Task: estimate the PBE result for trigonal ZrSiC2 (P3m1, trigonal) (+3% axial strain along [1-100] at fixed cross-section).
Answer: calculated Eg (direct) 0.827 eV

Q: What does WC give for tetragonal HfZrGe2O8 (I-4, tetragonal)?
A: The calculated Eg (direct) is 3.893 eV.

Task: estimate the HSE06@PBE result for Ga2CS (R3m) (-1% uniaxial strain along [0001]).
Answer: calculated Eg (direct) 2.107 eV

Task: estimate the HSE06@PBE result for monoclinic BiS2 (C2/m, monoclinic) ((001) biaxial strain, ε = +2%).
Answer: calculated Eg (direct) 1.850 eV

Q: What does HSE06@PBE give for SiGe3C4 (P-43m) (-1.5% biaxial strain in the (111) plane)?
A: The calculated Eg (direct) is 2.458 eV.

Q: What does LDA give for CaSrSn2O6 (P4/mmm)?
A: The calculated Eg (direct) is 2.257 eV.

Task: estimate the PBE+D3(BJ) result for monoclinic Bi2As4SeTe8 (Cm, monoclinic) (in the Bi2Sb4SeTe8 lattice).
Answer: calculated Eg (direct) 0.378 eV

Task: estimate the HSE06@PBE result for demicheleite-(Cl) (BiSCl).
Answer: calculated Eg (direct) 2.518 eV
Experiment gives it a band gap of 1.89 eV (SbSI type).

Task: estimate the HSE06 result for trigonal Cd5HgS3Se3 (P3m1, trigonal).
Answer: calculated Eg (direct) 1.155 eV

Q: What does WC give for GeSi7 (Amm2) (+1% uniaxial strain along [001])?
A: The calculated Eg (direct) is 0.795 eV.

Q: What does HSE06 give for tetragonal perovskite BaTiO3 (+2% axial strain along [100] at fixed cross-section)?
A: The calculated Eg (direct) is 3.712 eV.
When unstrained BaTiO3 (tetragonal, P4mm) is measured, the smallest direct gap is 3.05 eV (single crystal, 298 K, from k^2 extrapolation, optical absorption edge).

Task: estimate the HSE06@PBE result for In4Ga3AlN8 (Pm).
Answer: calculated Eg (direct) 1.522 eV